{"compound": "RbPtOsO₆", "space_group": "Imma", "method": "DFT (r2SCAN)", "electrons per atom (filled shells, Rb 4p)": 6.0, "band centre from the Fermi level (filled shells, Rb 4p) [eV]": -9.86, "electrons per atom (filled shells, Pt 5d)": 7.5, "band centre from the Fermi level (filled shells, Pt 5d) [eV]": -4.31, "electrons per atom (filled shells, Os 5d)": 5.0, "band centre from the Fermi level (filled shells, Os 5d) [eV]": -5.81}
{"compound": "Zr₃Rh₂Si₃", "space_group": "Cmcm", "method": "DFT (r2SCAN)", "electrons per atom (filled shells, Zr 4d)": 3.1, "band centre from the Fermi level (filled shells, Zr 4d) [eV]": -2.15, "electrons per atom (filled shells, Rh 4d)": 8.3, "band centre from the Fermi level (filled shells, Rh 4d) [eV]": -3.23, "electrons per atom (filled shells, Si 3p)": 2.9, "band centre from the Fermi level (filled shells, Si 3p) [eV]": -3.49}
{"compound": "BaTa₂Nb₂O₆", "space_group": "P4/mmm", "method": "DFT (r2SCAN)", "electrons per atom (filled shells, Ba 5p)": 5.9, "band centre from the Fermi level (filled shells, Ba 5p) [eV]": -13.87, "electrons per atom (filled shells, Ta 5d)": 3.0, "band centre from the Fermi level (filled shells, Ta 5d) [eV]": -4.37, "electrons per atom (filled shells, Nb 4d)": 3.7, "band centre from the Fermi level (filled shells, Nb 4d) [eV]": -3.44}
{"compound": "Pt2AgB", "space_group": "Cmcm", "method": "DFT (r2SCAN)", "electrons per atom (filled shells, Pt 5d)": 8.9, "band centre from the Fermi level (filled shells, Pt 5d) [eV]": -4.01, "electrons per atom (filled shells, Ag 4d)": 9.8, "band centre from the Fermi level (filled shells, Ag 4d) [eV]": -4.44, "electrons per atom (filled shells, B 2p)": 2.4, "band centre from the Fermi level (filled shells, B 2p) [eV]": -5.71}
{"compound": "YSc₄S₄", "space_group": "C2/m", "method": "DFT (r2SCAN)", "electrons per atom (filled shells, Y 4d)": 2.4, "electrons per atom (filled shells, Sc 3d)": 2.0, "band centre from the Fermi level (filled shells, Sc 3d) [eV]": -2.77, "electrons per atom (filled shells, S 3p)": 4.7, "band centre from the Fermi level (filled shells, S 3p) [eV]": -5.63}
{"compound": "Gd₂Ni₂Sn", "space_group": "Cmmm", "method": "DFT (r2SCAN)", "electrons per atom (filled shells, Sn 5s)": 1.4, "band centre from the Fermi level (filled shells, Sn 5s) [eV]": -7.62, "electrons per atom (filled shells, Sn 5p)": 2.9, "band centre from the Fermi level (filled shells, Sn 5p) [eV]": -2.46}
{"compound": "CaHfZn", "space_group": "P4/nmm", "method": "DFT (r2SCAN)", "electrons per atom (filled shells, Hf 5d)": 3.3, "band centre from the Fermi level (filled shells, Hf 5d) [eV]": -1.60, "electrons per atom (filled shells, Zn 3d)": 9.9, "band centre from the Fermi level (filled shells, Zn 3d) [eV]": -7.23}
{"compound": "C7H8CdN4O5S", "space_group": "P21", "method": "r²SCAN+rVV10", "electrons per atom (filled shells, N 2p)": 3.5, "band centre from the valence band top (filled shells, N 2p) [eV]": -4.34, "electrons per atom (filled shells, H 1s)": 0.6, "band centre from the valence band top (filled shells, H 1s) [eV]": -6.16, "electrons per atom (filled shells, S 3p)": 1.2, "band centre from the valence band top (filled shells, S 3p) [eV]": -5.75}
{"compound": "Mg₅ScS₆", "space_group": "C2/m", "method": "DFT (r2SCAN)", "electrons per atom (filled shells, Sc 3d)": 1.9, "electrons per atom (filled shells, S 3p)": 5.4, "band centre from the Fermi level (filled shells, S 3p) [eV]": -5.59}
{"compound": "LaCo₂GeP", "space_group": "I4mm", "method": "DFT (r2SCAN)", "electrons per atom (filled shells, La 5d)": 2.3, "band centre from the Fermi level (filled shells, La 5d) [eV]": -2.98, "electrons per atom (filled shells, La 4f)": 0.2, "band centre from the Fermi level (filled shells, La 4f) [eV]": -2.01, "electrons per atom (filled shells, Co 3d)": 7.9, "band centre from the Fermi level (filled shells, Co 3d) [eV]": -1.96}
{"compound": "Zr₂Pt₂AlSb", "space_group": "I4̄2d", "method": "DFT (r2SCAN)", "electrons per atom (filled shells, Zr 4d)": 3.0, "band centre from the valence band top (filled shells, Zr 4d) [eV]": -2.20, "electrons per atom (filled shells, Pt 5d)": 8.9, "band centre from the valence band top (filled shells, Pt 5d) [eV]": -3.87, "electrons per atom (filled shells, Al 3p)": 2.4, "band centre from the valence band top (filled shells, Al 3p) [eV]": -2.05}
{"compound": "MoO₃", "space_group": "R3c", "method": "DFT (r2SCAN)", "electrons per atom (filled shells, Mo 4d)": 3.3, "band centre from the valence band top (filled shells, Mo 4d) [eV]": -4.05, "electrons per atom (filled shells, O 2p)": 4.7, "band centre from the valence band top (filled shells, O 2p) [eV]": -2.35}
{"compound": "La6IrPd3", "space_group": "P21/c", "method": "DFT (r2SCAN)", "electrons per atom (filled shells, Pd 4d)": 9.2, "band centre from the Fermi level (filled shells, Pd 4d) [eV]": -3.53}
{"compound": "La₃As₂Te", "space_group": "Immm", "method": "r²SCAN+rVV10", "electrons per atom (filled shells, La 5d)": 2.0, "electrons per atom (filled shells, La 4f)": 0.2, "band centre from the Fermi level (filled shells, La 4f) [eV]": -2.20, "electrons per atom (filled shells, As 4s)": 1.5, "band centre from the Fermi level (filled shells, As 4s) [eV]": -10.44, "electrons per atom (filled shells, As 4p)": 3.8}
{"compound": "CsC₂N₅", "space_group": "C2/c", "method": "DFT (r2SCAN)", "electrons per atom (filled shells, Cs 5p)": 6.0, "band centre from the valence band top (filled shells, Cs 5p) [eV]": -5.56, "electrons per atom (filled shells, C 2p)": 2.5, "band centre from the valence band top (filled shells, C 2p) [eV]": -4.91, "electrons per atom (filled shells, N 2p)": 3.4, "band centre from the valence band top (filled shells, N 2p) [eV]": -2.61}
{"compound": "Cs₃KNa₂I₆", "space_group": "C2/m", "method": "r²SCAN+rVV10", "electrons per atom (filled shells, Cs 5p)": 6.0, "band centre from the valence band top (filled shells, Cs 5p) [eV]": -7.13, "electrons per atom (filled shells, K 3p)": 6.0, "band centre from the valence band top (filled shells, K 3p) [eV]": -12.29, "electrons per atom (filled shells, I 5p)": 5.7, "band centre from the valence band top (filled shells, I 5p) [eV]": -0.61}